MgScIr₂Ga₂, (112̄0) surface slab, around 9 angstroms thick, outermost gallium swapped out for indium by hybrid DFT (HSE06) => calculated electronic band gap 0.00 eV
CoAg [P3̄m1, No. 164] by hybrid DFT (HSE06) => near-Fermi-level density of states (DOS, window half-width ≈ 0.4 eV) 0.282 states/eV per atom, near-E_F spin polarization -20.06 %, maximum local spin moment 2.314 Bohr magnetons
Ag₂GeS₂Se [Cmc2₁, No. 36] by N12 (remark: doubtful) => directionally averaged hole effective mass (harmonic mean) 0.896 m_e
AgMn₂AsTe₄ [I4̄2m, No. 121] by DFT-PBEsol (remark: not the ground state) => magnetization M 1.21 Bohr magnetons per atom
B1 PbTe, rhenium-on-lead substitution, 6.25% Re-doped by HSE03 => net magnetic moment of the simulation cell (spin only) 1 Bohr magnetons, maximum local spin moment 0.888 Bohr magnetons
NiCuAl [Cmcm, No. 63] by DFT-PBEsol => near-Fermi-level density of states (DOS, window half-width ≈ 0.2 eV) 0.284 states/eV per atom, G_Hill 60.34 GPa, VRH Young's modulus 161.8 GPa, Voigt-Reuss-Hill Poisson ratio ν_VRH 0.341, aggregate compressional wave velocity V_P 5.928 km/s, transverse sound velocity v_t of the polycrystalline aggregate 2.914 km/s
Mo₃ReS₄Se₄ [Pmm2, No. 25], neutral vacant selenium site (next to 1 Mo and 2 Re), 24-atom simulation cell by r²SCAN+rVV10 (remark: doubtful: the average over energy may be far from the value at the Fermi level itself, and can even change the other way) => near-Fermi-level density of states (DOS, window half-width ≈ 0.4 eV) 0.154 states/eV per atom
FeRhAl₂ [P4/mmm, No. 123], (110) facet, 4.1 Å thick layer by DFT-PBEsol => near-Fermi-level density of states (DOS, window half-width ≈ 0.2 eV) 0.587 states/eV per atom, near-E_F spin polarization -7.04 %, maximum local spin moment 2.137 Bohr magnetons
V2ReMoS8 [Pmm2], neutral H interstitial, 24-atom cell by PBEsol+DMFT => largest long-lived d-shell local moment in the paramagnetic state 0.203 Bohr magnetons, maximum short-time (τ = 0) d-shell moment 1.790 Bohr magnetons
HfVGe [P4/nmm, No. 129], (001) facet, 21.6 Å thick layer by DFT-PBEsol => specific surface energy 2.44 J m-2
AgPtAu₂Al₄ [P2₁, No. 4] by DFT-PBEsol (remark: doubtful: it relaxed to a cell whose proportions differ from the given one's by over 8%) => ΔE_f -0.49 eV per atom
KGa [Pnma], neutral He interstitial, 32-atom cell, Ga-rich by DFT-PBEsol => defect formation energy 0.29 eV
Zn2PAt [I-42d], (110) surface, 8.5 Å film by hybrid DFT (HSE06) => calculated electronic band gap 2.81 eV
Ta₂W₃S₅Se₅ [Cm, No. 8], neutral vacant sulfur site (site 2 of 5), pure-element reservoirs, 30-atom supercell by PET-OMAD-S (machine-learned potential) (remark: doubtful: it includes the strain energy of another functional's geometry) => defect formation energy 3.31 eV
SrAuAs [I4₁md, No. 109], (110) facet, 6.2 Å thick layer by HSE03 => calculated electronic band gap 0.81 eV
CsCaBr3 [Cmcm], (110) surface, 12.4 Å film by DFT (LDA) (remark: doubtful: it includes the strain energy of another functional's geometry) => specific surface energy 0.31 J m-2
Ca₂Ag₃AuSi₂S₈ [P2, No. 3] by SCAN+rVV10 => onset of the high-absorption region (α ≥ 10/μm) 2.898 eV, reflectance at 589 nm 22.16 %, n at 589 nm 2.777, k (589 nm) 0.062, n at 193 nm 2.158, k (193 nm) 1.682
Ge₂BiInTe₅ [P3m1, No. 156], gallium-on-indium substitution, site fraction 1/4 by r²SCAN+rVV10 => near-Fermi-level density of states (DOS, window half-width ≈ 0.4 eV) 0.255 states/eV per atom
BaH₂At [Cm, No. 8], tellurium-on-astatine substitution (22-fold site), site fraction 1/8 by PET-MAD-S 1.6 (machine-learned potential) (remark: doubtful) => substitutional energy 1.30 eV
AuAg₅ [P4/mmm, No. 123] by DFT-PBEsol => ΔE_f -0.02 eV per atom
CdHg₄Te₅ [I4̄, No. 82], arsenic-on-tellurium substitution (next to 4 Hg), site fraction 1/15 by hybrid DFT (HSE06) => calculated energy gap between occupied and unoccupied states 0.000 eV
CaV₄O₈ [P1, No. 1], neutral interstitial oxygen, 26-atom simulation cell by DFT (r2SCAN) (remark: doubtful: the cells may differ in a second way, such as a distortion that only some of them made, so their differences needn't come from the stated change) => largest displacement magnitude among host-lattice atoms 1.347 Å
Ta2NbGa2 [P4/mbm], (100) surface, 3.4 Å film by PBEsol+DMFT => calculated electronic band gap 0.00 eV
Ca₃VN₃ [Cmcm, No. 63], (001) facet, 5.0 Å thick layer by DFT (r2SCAN) => specific surface energy 0.88 J m-2